First-principles data

Task: estimate the HSE06 result for a Si dangling bond (backed by two Si and one O) with added NH2 near the interface of HfO2 on Si(001) (0.5 Å beneath the top (001) surface of Si in contact with HfO2, interface 1) (remark: one site in one model).
Answer: net spin moment (charge state 0) 0.00 μB

Q: What does r2SCAN+rVV10//rev-vdW-DF2 give for the H-elimination step cyclo[C(CH2CH3)CH(O)CHCHCHCH]* → cyclo[C(CH2CH2)CH(O)CHCHCHCH]* + H* on an Ru(10-11) slab (remark: the same calculation in rev-vdW-DF2 missed its lab check)?
A: The activation barrier from the adsorbed reactant is 0.60 eV.

Q: What does optB88-vdW//rev-vdW-DF2 give for the reaction AlH2(acac)* → AlH(acac)* + H* on Al/Ir-terminated IrAl(110) (acac: acetylacetonate) (remark: the same calculation in rev-vdW-DF2 missed its lab check; a bond is so stretched that an adsorbate may be little more than its pieces)?
A: The activation barrier from the adsorbed reactant is 0.18 eV.

Task: estimate the PBEsol result for polar orthorhombic (Pca21) Hf0.5Zr0.5O2 with Sc on 12.5% of the cation sites and Nb on 12.5% of the cation sites (stress-free, one quasi-random Hf12Zr12Sc4Nb4O64 cell, uniform polarization reversal with oxygen crossing the cation planes, through Pbcm) (remark: the same calculation in r2SCAN+rVV10 missed its lab check; real films switch at far lower fields).
Answer: intrinsic coercive field from the path's steepest slope (forward) 16.5 MV/cm and intrinsic coercive field from the path's steepest slope (backward) 15.8 MV/cm

Task: estimate the r2SCAN result for an O atom (bonded to 2 In and 1 Ga; 2.71 Å from the defect) at interstitial H (charge -1; as H on metal; nearest metals In at 1.8 Å, In at 2.0 Å, Ga at 2.8 Å, In at 3.0 Å and In at 3.6 Å) in amorphous InGaO_x (In/Ga = 1/2) (remark: such values missed their lab check; a learned potential made the glass; usually not the lowest form at this charge; includes a lasting rearrangement of the glass).
Answer: quadrupole coupling C_Q of ¹⁷O 4.13 MHz and field-gradient asymmetry η 0.38

Task: estimate the CCSD(T)//PBE0-D3(BJ) result for the gas-phase reaction Ru(EtCp)(dmpd) + H2 → Ru(EtCp)H + Hdmpd (dmpd: 2,4-dimethylpentadienyl) (remark: not checked against measurements).
Answer: reaction enthalpy at 298 K 294.8 kJ/mol

Q: What does r2SCAN+rVV10 give for free-standing wz-ZnO(11-20) (bulk space group P6_3mc, thickness of 10 cation layers) (with 2 adsorbed H2O per face in a 29 Å² surface unit cell) (remark: not checked against measurements; sensitive to the arrangement of H)?
A: The effective coordination number in cation layer 1 (counted from the face with the higher vacuum level) is 3.9, the effective coordination number in cation layer 2 (counted from the face with the higher vacuum level) is 4.0, the effective coordination number in cation layer 3 (counted from the face with the higher vacuum level) is 4.0, the effective coordination number in cation layer 4 (counted from the face with the higher vacuum level) is 4.0, the effective coordination number in cation layer 5 (counted from the face with the higher vacuum level) is 4.0 and the effective coordination number in cation layer 6 (counted from the face with the higher vacuum level) is 4.0.

Q: What does r2SCAN give for Hf0.5Zr0.5O2 in the orthorhombic Pbcn structure with 3.12% Be on the cation sublattice and 1.56% charge-compensating vacancies on the O sublattice (fully relaxed, single Zr16Hf15BeO63 SQS) (remark: not checked against measurements)?
A: The shortest edge of the pseudocubic cell is 4.964 Å, the middle edge of the pseudocubic cell is 5.217 Å and the longest edge of the pseudocubic cell is 5.707 Å.

Q: What does r2SCAN+rVV10//rev-vdW-DF2 give for H transfer from H2O* to iPr-amd* to form HiPr-amd* and OH* on Co(0001) (HiPr-amd: N,N'-diisopropylacetamidine, iPr-amd: N,N'-diisopropylacetamidinate) (remark: the same calculation in rev-vdW-DF2 missed its lab check)?
A: The activation barrier from the separately adsorbed reactants is 0.31 eV.

Q: What does PBEsol give for the band of the rock of CH3 bonded to Si (mixed with the antisymmetric Si-C stretch of CH3 bonded to Si; the 2nd highest in wavenumber of 3 such; 2 modes per cell) at the reacting site after the step SiMe3Cl → SiMe3* + Cl* on clean Si(100)-p(2×2) with buckled dimers (1.2 nm² supercell) (remark: not checked against measurements; the product may have lower forms)?
A: The infrared intensity (per cell, field normal to the surface) is 0.4 km/mol.

Task: estimate the RPBE result for a single Ru adatom on Cu(110) under 1.5% of biaxial tension (remark: the same calculation in r2SCAN+rVV10 missed its lab check on metal adatoms; the adatom is metastable, as it's lower once it enters or rearranges the surface).
Answer: adsorption energy from the free atom (negative if bound) -3.688 eV

Task: estimate the PBEsol result for B at the Σ3 (110) twist grain boundary in bcc Mo (1.19 solute atoms per nm²) (remark: the same calculation in r2SCAN missed its lab check).
Answer: segregation energy from its most stable site in bulk Mo (negative if bound) (most stable site) -1.24 eV

Q: What does HSE06 give for a substitutional nitrogen impurity (N_O) in amorphous In-Ga-Zn-O of composition In:Ga:Zn = 3:1:2 (O site, d(In–O) = 2.08, 2.09, 2.12 Å in the defect-free cell) (remark: a learned potential made the glass; not checked against measurements, and a related check on crystals missed; a single hole may be bound too weakly; one site in one model)?
A: The effective correlation energy U is 0.71 eV.

Task: estimate the r2SCAN-D4/SMD//B3LYP-D4 result for the aqueous oxidation of the Si-Si bond of SiH2(OH)-Si(SiH3)2GeH3 (a cluster model of SiGe) by HO2⁻ (stepwise oxidation mechanism, 3 additional explicit waters, etchant concentration 1 mol/L) (remark: this method missed its lab check).
Answer: Gibbs energy of the reactant complex relative to the separated reactants (25 °C) -13.5 kJ/mol, Gibbs energy of the first transition state relative to the separated reactants (Si-O forms, 25 °C) 16.5 kJ/mol, Gibbs energy of the intermediate relative to the separated reactants (adduct, 25 °C) -1.5 kJ/mol, Gibbs energy of the second transition state relative to the separated reactants (Si-O forms, Si-Si breaks, O-O breaks and H transfer, 25 °C) -21.4 kJ/mol and Gibbs energy of the product complex relative to the separated reactants (25 °C) -502.7 kJ/mol

Q: What does HSE06 (relaxed in HSE06) give for oxygen vacancy in low-density amorphous InGaZnO4 (4.75 g/cm³) (structure 8, 168 atoms per cell, E_F = E_C, μ = ½E(O2)) (remark: a learned potential made the glass; not checked against measurements; corrected for the glass's own relaxation; a lower path may be missing)?
A: The lowest formation energy plus long-range migration barrier (charge +2) is 4.30 eV.

Q: What does r2SCAN give for the full 60° dislocation in gallium arsenide [F-43m, #216] (Burgers vector 1/2⟨110⟩, line along ⟨110⟩, glide plane (111), core structure: Ga core: glide set, with a 5/7 ring and a single period; As core: glide set, with a 5/7 ring and its core atoms paired along the line, dipole array with cores 20 Å apart) (remark: the same calculation in HSE06 missed its lab check)?
A: The highest filled level above the bulk valence band (over both cores, with a bulk gap of 0.96 eV) is 0.30 eV and the lowest empty level above the bulk valence band (over both cores, with a bulk gap of 0.96 eV) is 0.69 eV.

Q: What does r2SCAN+rVV10 with HSE06 band edges give for Al on As's site in monoclinic As2Se3 [P21/c] (on the 4e site with 3 Se neighbours at a mean 2.42 Å) (remark: a lower state may be missing; such peaks were too low in GaN)?
A: The emission peak if radiative (hole capture at charge -2) is 0.60 eV.

Task: estimate the LAK on r2SCAN geometries result for a Zn atom (bonded to 5 O at 1.90 to 2.37 Å) in amorphous In-Ga-Zn oxide (In:Ga:Zn = 4:2:3) (defect-free, quenched sample 6) (remark: such values missed their lab check; a learned potential made the glass).
Answer: quadrupole coupling C_Q of ⁶⁷Zn -25.9 MHz

Task: estimate the RPBE result for one adsorbed Si atom on an Ta(110) substrate (remark: not checked against measurements).
Answer: adsorption energy from the free atom (negative if bound) -5.072 eV

Q: What does LAK on r2SCAN geometries give for an O atom (bonded to 1 In, 1 Ga and 1 Zn at 1.94 to 2.10 Å) in amorphous In-Ga-Zn oxide (In:Ga:Zn = 2:1:1) (defect-free, quenched sample 1) (remark: such values missed their lab check; a learned potential made the glass)?
A: The quadrupole coupling C_Q of ¹⁷O is -2.18 MHz.

Q: What does B2GP-PLYP-D3(BJ)//ωB97X-D3(BJ) give for the gas-phase dissociative ionization e⁻ + AlMe3(SMe2) → AlMe2(SMe2)⁺ + CH3 + 2 e⁻ (remark: not checked against measurements)?
A: The thermochemical threshold energy at 0 K is 8.39 eV.

Task: estimate the transition-state theory on ωB97M-V//r2SCAN+rVV10 result for the reaction H2O(g) → OH* + H* (dissociative adsorption; OH goes to the Si atom and H to the C atom) at an atom of a step's edge and a top atom bonded to it (bare Si and bare C) on otherwise H-terminated 4H-SiC(000-1) with bilayer steps (surface cell area 2.62 nm²) (remark: r2SCAN+rVV10 missed its lab check on barriers).
Answer: log10 of the rate of crossing the barrier in s⁻¹ (from the gas at 1 Torr, per free site, 1350 °C) 4.7, log10 of the rate of crossing the barrier in s⁻¹ (from the gas at 1 Torr, per free site, 1600 °C) 4.5, log10 of the rate constant of crossing the barrier in s⁻¹ (from the adsorbed state, 1100 °C) 12.4, log10 of the rate constant of crossing the barrier in s⁻¹ (from the adsorbed state, 1350 °C) 12.5 and log10 of the rate constant of crossing the barrier in s⁻¹ (from the adsorbed state, 1600 °C) 12.5

Task: estimate the transition-state theory on rev-vdW-DF2//r2SCAN+rVV10 result for the reaction MoO2Br2 → MoO2Br* + Br* on clean (111) surface of platinum (supercell area 1.07 nm², p_gas = 10 Pa) (remark: this method missed its lab check on sticking probabilities; its electronic state is in doubt).
Answer: log10 of the reverse rate constant in s⁻¹ (250 °C) 2.0

Q: What does transition-state theory on ωB97M-V//r2SCAN+rVV10 give for the reaction N-InMe2* + NH3 → N-InMe(NH2)* + CH4 (co-reactant's ligand exchange; following N-H* + InMe3 → N-InMe2* + CH4; the grafted In is bonded to one N and two NH2 of the surface) on β-Si3N4(0001) with 6.0 NH2 and 6.0 NH per nm² (1.50 nm² cell) (remark: r2SCAN+rVV10 missed its lab check on barriers)?
A: The log10 of the rate constant of crossing the barrier in s⁻¹ (from the adsorbed state, 300 °C) is 0.5 and the log10 of the rate constant of crossing the barrier in s⁻¹ (from the adsorbed state, 400 °C) is 2.2.